Ca7Mg2N6 (C2/m), S substituting for N (5-fold site), 1 in 12 / DFT (r2SCAN) / calculated widest gap near the Fermi level 0.887 eV / calculated gap between filled and empty levels 0.391 eV
Ag2RbCs3P2 (Pm, No. 6), neutral Rb-on-Ag antisite defect, 32-atom host supercell / hybrid DFT (HSE06) / calculated widest gap near the Fermi level 1.388 eV / calculated gap between filled and empty levels 1.388 eV
GaIn5P2As4 (P3m1, No. 156), Cd dopant on a Ga site, 1/4 substitution / hybrid DFT (HSE06) / calculated widest gap near the Fermi level 0.598 eV / calculated gap between filled and empty levels 0.000 eV
enargite-type Cu3PS4, I dopant on a S site (site 2 of 3), x_I = 3.12% / DFT (r2SCAN) / calculated widest gap near the Fermi level 0.479 eV / calculated gap between filled and empty levels 0.479 eV
PtCoF6 (R-3, No. 148), Cr dopant on a Co site, 1/4 substitution / B3PW91 (remark: doubtful) / calculated widest gap near the Fermi level 1.235 eV
3R-AlCuO2 / DD-r2SCANH / calculated widest gap near the Fermi level 3.960 eV / calculated gap between filled and empty levels 3.960 eV
seligmannite PbCuAsS3, neutral As-on-S antisite defect (site 4 of 4), 24-atom host supercell / DFT (r2SCAN) / calculated widest gap near the Fermi level 0.953 eV / calculated gap between filled and empty levels 0.000 eV; vs expt.: undoped PbCuAsS3 (Pmn21): band gap = 1.33 eV (295 K)
BaNiO3 (P63mc), Se substituting for Ni, 1 in 6 / PBEsol+U / calculated widest gap near the Fermi level 1.149 eV / calculated gap between filled and empty levels 1.149 eV
Cu2HgSiSe2Te2 (C2) / M05 / calculated widest gap near the Fermi level 1.812 eV / calculated gap between filled and empty levels 1.812 eV
InSbGeTe4 (R3m), neutral Ge vacancy, 28-atom cell / hybrid DFT (HSE06) / calculated widest gap near the Fermi level 0.456 eV / calculated gap between filled and empty levels 0.000 eV
Zn3SSe2 (P3m1) / hybrid DFT (HSE06) / calculated widest gap near the Fermi level 2.542 eV / calculated gap between filled and empty levels 2.542 eV
ordered Cd0.75Zn0.25Te (I-42m, No. 121) / hybrid DFT (HSE06) / calculated widest gap near the Fermi level 1.643 eV / calculated gap between filled and empty levels 1.643 eV
Ga2Se2Te (I41md), Ge substituting for Ga, 1 in 16 / DFT-PBEsol / calculated widest gap near the Fermi level 0.684 eV / calculated gap between filled and empty levels 0.000 eV
LiSrCrF6 (P312), neutral Sr interstitial, 27-atom cell / DD-RSH-CAM (remark: doubtful) / calculated widest gap near the Fermi level 8.514 eV
Al5P3AsSb (R3m, No. 160), Ge dopant on a P site (site 2 of 3), 1/12 substitution / DFT-PBEsol (remark: doubtful: the moment doesn't fit the electron count, so bands are partly filled on this k-mesh) / calculated widest gap near the Fermi level 0.325 eV / calculated gap between filled and empty levels 0.000 eV
WSrO4 (C2/c, No. 15), Au dopant on a W site, 1/4 substitution / DFT (LDA) / calculated widest gap near the Fermi level 1.733 eV / calculated gap between filled and empty levels 0.286 eV